{"compound": "NH2NH adsorbed on Mo(110) already carrying 8.0 O adatoms per square nanometre", "system": "supercell area of 1.12 nm²", "method": "optB88-vdW//rev-vdW-DF2", "remark": "the same calculation in rev-vdW-DF2 missed its lab check on clean surfaces", "energy of formation from NH3(g) and H2(g) [eV]": -0.14, "ΔE_ads relative to the clean surface (positive = weaker adsorption) [eV]": 0.26}
{"compound": "F on O's site in amorphous InGaZnO4 of low density (5.24 g/cm³)", "system": "at an O site originally bonded to Zn at 1.99 Å, Zn at 2.00 Å, In at 2.05 Å, In at 2.16 Å, Fermi level at the conduction band minimum, against ½F2 and ½O2", "method": "DD-PBE0", "remark": "a learned potential made the glass; not checked against measurements; one site in one model; the ion has left its site, so it's more like an interstitial near a neutral vacancy", "defect formation energy E^f[X^q] for q = -1 [eV]": -0.60}
{"compound": "Mo(HF)NF4 bound to the (001) face of β-Mo2N terminated by both molybdenum and nitrogen", "method": "optB88-vdW//rev-vdW-DF2", "remark": "the same calculation in rev-vdW-DF2 missed its lab check; some starts fell apart, so it may be short-lived", "formation energy relative to Mo(s), HF(g), NH3(g) and H2(g) [eV]": -4.82}
{"compound": "atomic silicon adsorbed on ruthenium (0001) with fluorine preadsorbed at 11.8 atoms/nm²", "system": "supercell area of 1.02 nm²", "method": "r²SCAN+rVV10//rev-vdW-DF2", "remark": "the same calculation in rev-vdW-DF2 missed its lab check on clean surfaces", "energy of formation from SiH4(g) and H2(g) [eV]": 0.15, "ΔE_ads relative to the clean surface (positive = weaker adsorption) [eV]": 1.45}
{"compound": "Si-terminated C49-TiSi2(021) slab (cell edges a < c < b) with adsorbed SiBrCl", "method": "rev-vdW-DF2", "remark": "this method missed its lab check; some starts fell apart, so it may be short-lived", "reaction energy of formation from gaseous HCl, SiH4, HBr and H2 [eV]": -2.37}
{"compound": "Si2 adsorbed on Al/Co-terminated CoAl(110)", "method": "rev-vdW-DF2", "remark": "this method missed its lab check", "energy of formation from SiH4(g) and H2(g) [eV]": -1.37}
{"compound": "hole-induced peroxide defect (self-trapped holes, net charge +2) in amorphous In-Ga-Zn oxide of atomic ratio In:Ga:Zn = 3:1:1", "system": "on atoms within a few Å of an O site at the top of the valence band, originally bonded to Zn at 1.87 Å, Ga at 1.92 Å, In at 2.03 Å, Fermi level at the conduction band minimum, against the perfect film", "method": "DFT-HSE06", "remark": "a learned potential made the glass; not checked against measurements, and a related check on crystals missed; one site in one model", "defect formation energy E^f[X^q] for q = +2 [eV]": 2.13}
{"compound": "CH3CC on the (111) surface of iridium", "method": "r²SCAN+rVV10//rev-vdW-DF2", "remark": "the same calculation in rev-vdW-DF2 missed its lab check", "energy of formation from CH4(g) and H2(g) [eV]": 2.94}
{"compound": "substitutional fluorine impurity (F_O) in amorphous In-Ga-Zn-O of composition In:Ga:Zn = 1:2:1", "system": "EF at the CB minimum, chemical potentials set to half the F2 and O2 energies, oxygen site previously 1.83 Å from Ga, 2.06 Å from In and 2.19 Å from Zn", "method": "HSE06 (relaxed in HSE06)", "remark": "a learned potential made the glass; not checked against measurements; one site in one model; may include the glass's own relaxation; includes a lasting rearrangement of the glass", "defect formation energy E^f[X^q] for q = -1 [eV]": 0.08}
{"compound": "Mo(PF3)3 adsorbed on the Si-terminated (10-11) surface of hexagonal MoSi2", "method": "RPBE//rev-vdW-DF2", "remark": "the same calculation in rev-vdW-DF2 missed its lab check", "formation energy relative to Mo(s), HF(g), PH3(g) and H2(g) [eV]": -4.59}
{"compound": "Cl on O's site in amorphous In-Ga-Zn oxide (In:Ga:Zn = 1:1:4)", "system": "at an O site originally bonded to Ga at 1.85 Å, Ga at 1.85 Å, Zn at 1.92 Å, Fermi level at the conduction band minimum, against ½Cl2 and ½O2", "method": "DFT-r2SCAN", "remark": "a learned potential made the glass; not checked against measurements; one site in one model; includes a lasting rearrangement of the glass", "defect formation energy E^f[X^q] for q = -1 [eV]": 3.82}
{"compound": "CH3NHCH adsorbed on Cu(111)", "method": "optB88-vdW//rev-vdW-DF2", "remark": "the same calculation in rev-vdW-DF2 missed its lab check", "E_f [CH4(g)/NH3(g)/H2(g) reference] [eV]": 2.69}